Simulation summary

Task: estimate the r2SCAN result for Hf3ZrN (Cm, No. 8).
Answer: shear modulus 82 GPa and Young's modulus 206 GPa

Task: estimate the r2SCAN+U result for Sr15Cu8GaIr8O48 (P1, No. 1).
Answer: shear modulus 48 GPa and Young's modulus 127 GPa

Q: What does r2SCAN+rVV10 give for La4Ir2Br (R-3m, No. 166)?
A: The shear modulus is 16 GPa and the Young's modulus is 42 GPa.

Q: What does r2SCAN give for Hf3Au4 (I4/mmm, No. 139)?
A: The shear modulus is 66 GPa and the Young's modulus is 175 GPa.

Q: What does r2SCAN+U give for PrY15Mo16O48 (Cm)?
A: The shear modulus is 71 GPa and the Young's modulus is 189 GPa.

Q: What does r2SCAN+rVV10 give for In2SnBi2 (C2/m, No. 12)?
A: The shear modulus is 8 GPa and the Young's modulus is 22 GPa.

Task: estimate the r2SCAN+D4 result for ordered Ta2Te0.5Se0.5 (P4mm, No. 99).
Answer: shear modulus 33 GPa and Young's modulus 86 GPa

Task: estimate the r2SCAN result for La2CrO6 (C2/c, No. 15).
Answer: shear modulus 37 GPa and Young's modulus 100 GPa